First-principles data

[r2SCAN+U] orthorhombic FeHoO3, (121) slab: adsorption energy of NH3 on a metal or metalloid ion = -1.28 eV
[r2SCAN+U] O9Ti2V4 (space group P-3c1), (0001) slab: adsorption energy of NH3 on a metal or metalloid ion = -0.98 eV
[r2SCAN+U] Mn3O6Te (space group R-3), (0001) slab: adsorption energy of NH3 on a metal or metalloid ion = -0.91 eV
[r²SCAN] HfZrO4 (space group P21), (102) surface: adsorption energy of NH3 on a metal or metalloid ion = -1.50 eV
[r2SCAN+U] Ruddlesden-Popper Cr2O7Sr3, (001) slab: adsorption energy of NH3 on a metal or metalloid ion = -0.55 eV
[r2SCAN+U] Ca5O6V (space group C2/m), (131) slab: adsorption energy of NH3 on a metal or metalloid ion = -0.68 eV
[r2SCAN+U] O3PrV (space group P2_1/c), (010) slab, on: cation (remark: with the NH3 split): adsorption energy of NH3 on a metal or metalloid ion = -1.36 eV
[r²SCAN] LuO4Y (space group Cm), (010) slab: adsorption energy of NH3 on a metal or metalloid ion = -1.33 eV
[r2SCAN+U] Sr3Co2O6 (space group C2/c), (010) surface, on: cation (remark: with the NH3 split): adsorption energy of NH3 on a metal or metalloid ion = -0.99 eV
[r²SCAN] Na4O5W (space group P-1), (001) slab, on: cation: adsorption energy of NH3 on a metal or metalloid ion = -0.84 eV
[r²SCAN] Ca6O8Zr (space group Fm-3m), (100) slab: adsorption energy of NH3 on a metal or metalloid ion = -0.63 eV
[r2SCAN+U] MgO5Ti2 (space group C2/c), (10-1) slab, on: cation (remark: with the NH3 split): adsorption energy of NH3 on a metal or metalloid ion = -1.92 eV
[r²SCAN] BaSrTi2O6 (space group P4/mmm), (001) surface: adsorption energy of NH3 on a metal or metalloid ion = -1.06 eV
[r²SCAN] B2Ga2O7Sr (space group Cmcm), (110) slab (remark: with the NH3 split): adsorption energy of NH3 on a metal or metalloid ion = -1.00 eV
[r²SCAN] normal spinel Al2MgO4, (110) slab, on: cation: adsorption energy of NH3 on a metal or metalloid ion = -1.69 eV
[r2SCAN+U] Fe4O9Ti2 (space group Cc), (010) slab: adsorption energy of NH3 on a metal or metalloid ion = -1.67 eV
[r2SCAN+U] Al2MnO4 spinel, (311) slab, on: cation: adsorption energy of NH3 on a metal or metalloid ion = -2.14 eV
[r²SCAN] Ac6NpO12 (space group R-3), (0001) slab: adsorption energy of NH3 on a metal or metalloid ion = -0.63 eV
[r2SCAN+U] O32VZr15 (space group P1), (1-22) slab: adsorption energy of NH3 on a metal or metalloid ion = -1.23 eV
[r2SCAN+U] CaFe3O12Ti4 (space group Im-3), (110) slab: adsorption energy of NH3 on a metal or metalloid ion = -1.06 eV
[r²SCAN] Gd2Ti2O7 (space group Fd-3m), (211) surface, on: cation (remark: with the NH3 split): adsorption energy of NH3 on a metal or metalloid ion = -2.61 eV
[r2SCAN+U] LuO4W (space group P2/c), (010) slab, on: cation: adsorption energy of NH3 on a metal or metalloid ion = -1.12 eV
[r2SCAN+U] MoO3Y (space group Pnma), (010) slab, on: cation: adsorption energy of NH3 on a metal or metalloid ion = -1.30 eV
[r2SCAN+U] CaBi6V4O20 (space group P-1), (010) surface: adsorption energy of NH3 on a metal or metalloid ion = -1.00 eV